Simulation summary

Calculations on Ru2Co3Ni2 in Cm with HISS yield a DOS near EF (about ±0.4 eV) of 0.293 states/eV per atom, a spin polarization ratio near the Fermi energy of -31.87 % and a maximum local spin moment of 2.227 Bohr magnetons. Calculations on monoclinic Fe3Al4 in C2/m with HSE06 yield a DOS near EF (about ±0.4 eV) of 0.214 states/eV per atom, a spin polarization ratio near the Fermi energy of -16.82 % and a maximum local spin moment of 2.648 Bohr magnetons. With HSE06, we obtain for a neutral O interstitial in MnSn4 in Fmmm (30-atom cell) a DOS near EF (about ±0.4 eV) of 0.412 states/eV per atom, a spin polarization ratio near the Fermi energy of -0.04 % and a net spin magnetization integrated over the cell of 0.106 Bohr magnetons. Calculations on aluminum incorporated on the iron sublattice (Al_{Fe}) in a sheet of Fe2Ga2S5 (1 out of 8) with r2SCAN (remark: not the ground state; doubtful: the cells may be in different spin or electronic states, so their differences needn't come from the stated change) yield a DOS near EF (about ±0.4 eV) of 0.270 states/eV per atom. With r2SCAN, we obtain for tetragonal Mn2CoAl in P4mm a DOS near EF (about ±0.4 eV) of 0.657 states/eV per atom, a spin polarization ratio near the Fermi energy of -21.94 % and a maximum local spin moment of 3.398 Bohr magnetons. With MS0, we obtain for cubic Ta3Mo in Fm-3m a DOS near EF (about ±0.4 eV) of 1.042 states/eV per atom. With r2SCAN, we obtain for monoclinic Ca2TiVO6 in C2/m a DOS near EF (about ±0.4 eV) of 0.176 states/eV per atom, a spin polarization ratio near the Fermi energy of 96.06 % and a maximum local spin moment of 0.803 Bohr magnetons. Calculations on neutral tin on the yttrium site (Sn_{Y}) in tetragonal Mg2YSnN in P4/mmm (supercell of 30 atoms) with r²SCAN+SOC yield a DOS near EF (about ±0.4 eV) of 0.142 states/eV per atom. With PBEsol, we obtain for Cu substituting for Pd in Pd3Se8 in R-3 (1 in 9) (remark: doubtful: this method may have relaxed the cell to another structure than the given one) a DOS near EF (about ±0.4 eV) of 0.501 states/eV per atom. Calculations on rhombohedral Mn21Au2C6 in R3m (well-separated dopants) with r2SCAN (remark: doubtful) yield a DOS near EF (about ±0.4 eV) of 0.840 states/eV per atom, a spin polarization ratio near the Fermi energy of 13.14 %, a net spin magnetization integrated over the cell of 22.69 Bohr magnetons and a maximum local spin moment of 3.518 Bohr magnetons. With PBEsol, we obtain for orthorhombic Mg2NiS2O2 in Cmmm a DOS near EF (about ±0.4 eV) of 0.279 states/eV per atom, a spin polarization ratio near the Fermi energy of 29.10 % and a maximum local spin moment of 0.275 Bohr magnetons. With AM05, we obtain for WPd7 in I4/mmm a DOS near EF (about ±0.4 eV) of 0.873 states/eV per atom. With TM, we obtain for Co2AlGe in P4/mmm a DOS near EF (about ±0.4 eV) of 0.512 states/eV per atom. Calculations on Hf5PtZn4 in P4/mmm with r²SCAN+SOC yield a DOS near EF (about ±0.4 eV) of 0.515 states/eV per atom. Calculations on the neutral carbon interstitial (C_{i}) in cubic ScVFe4 in F-43m (supercell of 24 atoms) with r2SCAN (remark: doubtful) yield a DOS near EF (about ±0.4 eV) of 0.675 states/eV per atom, a spin polarization ratio near the Fermi energy of -33.72 %, a net spin magnetization integrated over the cell of 26.14 Bohr magnetons and a maximum local spin moment of 2.653 Bohr magnetons. With HSE06, we obtain for Ni substituting for As in Y4AsTe3 in Cmmm (1 in 4) a DOS near EF (about ±0.4 eV) of 0.366 states/eV per atom. Calculations on W substituting for Nb (site 3 of 4) in Nb2CN in P3m1 (6.25% W) with r²SCAN+SOC yield a DOS near EF (about ±0.4 eV) of 0.376 states/eV per atom. Calculations on molybdenum incorporated on the vanadium sublattice (Mo_{V}) (site 3 of 3) in trigonal V3WAl2C2 in P3m1 (1 out of 12) with optB86b-vdW yield a DOS near EF (about ±0.4 eV) of 0.579 states/eV per atom. Calculations on Al27Cu2Ni16 in R3m (far pair) with r²SCAN+rVV10 yield a DOS near EF (about ±0.4 eV) of 0.239 states/eV per atom. Calculations on carbon incorporated on the nitrogen sublattice (C_{N}) (next to 3 Ca, 2 Hf and 1 Ta) in monoclinic Ca2HfTaN4 in P2/m (1 out of 16) with r2SCAN yield a DOS near EF (about ±0.4 eV) of 0.166 states/eV per atom. Calculations on nickel incorporated on the platinum sublattice (Ni_{Pt}) (4-fold site) in orthorhombic Y2Pt3ZnGa4 in C222 (1 out of 9) with r2SCAN yield a DOS near EF (about ±0.4 eV) of 0.467 states/eV per atom. Calculations on Ba substituting for Sr in Sr2Pd3 in C2/c (1 in 12) with rev-vdW-DF2 yield a DOS near EF (about ±0.4 eV) of 0.341 states/eV per atom. Calculations on monoclinic TaNbMoP3 in Cm with r²SCAN+SOC yield a DOS near EF (about ±0.4 eV) of 0.373 states/eV per atom. Calculations on tetragonal Sr2Zn3Ga5 in P-4m2 with MS0 (remark: doubtful) yield a DOS near EF (about ±0.4 eV) of 0.307 states/eV per atom.